First-principles data

Formula; Space group; System; Functional; Formation energy [eV]
Mg2TiGeO6; R3; neutral Ge vacancy, 40-atom cell, from the pure elements; MACE-MPA-0 (machine-learned potential); 10.0